Calculated properties

Within r2SCAN+rVV10, triclinic NaGeTe2 (space group P-1) is found to have a density of 4.52 g/cm³, an energy above competing phases of -3 meV/atom and a cohesive energy of 3.05 eV/atom.

Within DFT (r2SCAN), rhombohedral Sc-Cu-Ag compound ScCu17Ag (space group R3m) is found to have a bulk modulus of 138 GPa.

Within DFT (r2SCAN), monoclinic strontium platinum niobium oxide (Sr23PtNb4O32) (space group Cm) is found to have a net moment of 0.00 μB/atom.

Within DFT (PBEsol), Sc4Sb3S (space group Cmmm) is found to have a mean surface energy of the equilibrium shape of 0.561 J/m², a share of the equilibrium shape on its main form of face of 69 %, a flatness of the equilibrium shape of 1.01, an elongation of the equilibrium shape of 1.11, a sphericity of the equilibrium shape of 0.81 and a formation energy of a 5 nm particle of -1.075 eV per atom.

Within DFT (r2SCAN), a trigonal Zr8Ga4CN3(01-12) slab (space group P-3m1) is found to have a surface energy of 1.74 J/m2.

trigonal scandium hafnium hydride (Sc4Hf12H) (space group P3m1) (no spin) was studied in DFT (r2SCAN), where its density equals 10.60 g/cm³, its cohesive energy equals 5.66 eV/atom and its states at Fermi level equals 0.638 per eV per atom.

Within r2SCAN+rVV10, scheelite strontium tungstate (space group I41/a) is found to have a calculated least direct gap of 4.94 eV.

ZrTa2AlC2 (space group P63/mmc) was studied in DFT (r2SCAN), where its density equals 10.02 g/cm³, its energy above competing phases equals 6 meV/atom, its cohesive energy equals 7.48 eV/atom and its states at Fermi level equals 0.24 per eV per atom.

orthorhombic SrMgF4 (strontium magnesium fluoride) (space group Cmc21) was studied in hybrid DFT (HSE06), where its calculated least direct gap equals 9.23 eV.

Within r2SCAN+rVV10, tetragonal lithium palladium hydride (Li2Pd2H) (space group P4/mmm) is found to have a shear modulus of 36 GPa and a Young's modulus of 95 GPa.

Within DFT (r2SCAN), a kagome CoSn(11-20) slab is found to have a surface energy of 1.30 J/m2.

Within DFT (r2SCAN), face-centered cubic cadmium metal (no spin) is found to have a density of 8.60 g/cm³, a cohesive energy of 1.05 eV/atom and a states at Fermi level of 0.342 per eV per atom. When Cd (hcp, P63/mmc) is measured, the cohesive energy is 112 kJ/mol (atomisation energy). When Cd (γ) is measured, the density is 8650 kg/m³.

monoclinic CdGeSbP (space group Cc) was studied in G₀W₀@r2SCAN (with r2SCAN's spin-orbit coupling added), where its calculated least direct gap by G0W0 with spin-orbit coupling equals 0.68 eV and its calculated excess of the least direct gap over the band gap by G0W0 with spin-orbit coupling equals 0.00 eV.

Within DFT (r2SCAN), tetragonal HfSiO4 (hafnium orthosilicate) (space group I41/amd) is found to have a mean energy of the longitudinal polar phonons of 77 meV.

orthorhombic indium gallium nitride (InGa2N3) (space group Cmc21) was studied in the study of doping limits (r2SCAN, against HSE06's band edges), where its n-type doping limit below the conduction-band bottom equals -1.40 eV, its p-type doping limit above the valence-band top equals 0.11 eV and its higher doping limit equals 0.11 eV.

tetragonal Ga2GeS (space group I-42d) was studied in r2SCAN+rVV10, where its calculated band gap equals 1.26 eV.

tetragonal barium magnesium silicide (BaMg4Si3) (space group P4/mmm) was studied in DFT (PBEsol), where its energy of formation equals -0.31 eV/atom.

Within hybrid DFT (HSE06), double perovskite Sr2CdWO6 (space group P21/c) is found to have a volume of 13.6 Å³/atom.

An Au_i center in rhombohedral Sb2SiTe4 (space group R-3m) was studied in a hydrogen-like model (on r2SCAN+rVV10's band mass) (remark: a hydrogen-like estimate), where its defect's donor level, below the conduction-band bottom equals 0.00 eV and its defect's deepest level, from the nearer band edge equals 0.00 eV.

Within r2SCAN+rVV10, emplectite (BiCuS2) is found to have an energy of formation of -0.37 eV/atom. Experiment gives it a formation enthalpy of -138.2 kJ/mol (298 K, EMF).

triclinic bismuth indium titanium oxide (Bi7InTi16O44) (space group P1) was studied in r2SCANh, where its calculated band gap equals 3.38 eV.

Within DFT (r2SCAN), tetragonal barium platinum silicide (BaPtSi3) (space group I4mm) is found to have a net moment of 0.00 μB/atom.

Within r2SCAN+rVV10, monoclinic USb2O6 (space group C2/m) is found to have an exfoliation energy of 35.7 meV/Å² and an exfoliation energy without the dispersion term of 17.51 meV/Å².

a tetragonal Ru-Pt compound Ru2Pt3(103) slab (space group I4/mmm) was studied in DFT (r2SCAN), where its surface energy equals 2.24 J/m2.

A P_i center in orthorhombic lanthanum nickel germanide (LaNi5Ge3) (space group Cmcm) was studied in DFT (r2SCAN), where its volume that one added P atom takes up equals 15.5 Å³ and its change of the cell's net moment with one P atom added equals 0.00 μB.

Within DFT (r2SCAN), a (103) slab of tetragonal thallium copper telluride (TlCu4Te3) (space group P4/mmm) is found to have a surface energy of 0.18 J/m2.

A (211) slab of cubic barium copper sulfide (BaCu3S3) (space group Pm-3n) was studied in the study of adsorption in HSE06 (starting from r2SCAN's structures), where its adsorption energy of H by HSE06 equals -0.38 eV.

cadmium metagermanate ilmenite was studied in r2SCAN, averaged at 300 K, over all directions, where its mean hole mass equals 3.03 mₑ.

monoclinic InAsTe3 (space group P21/m) was studied in r2SCAN+rVV10, where its energy of formation equals -0.19 eV/atom.

An O_i center in monoclinic titanium vanadium carbide (Ti5VC6) (space group C2/m) was studied in DFT (r2SCAN), where its change of the cell's net moment with one O atom added equals 0.00 μB.

an orthorhombic Ca-Au-Bi compound Ca3Au2Bi2(151) slab (space group Cmmm) was studied in r2SCAN+rVV10, where its surface energy equals 0.78 J/m2.

Within r2SCAN+rVV10, monoclinic WO(SO4)2 (space group P21/c) is found to have a bulk modulus of 18 GPa.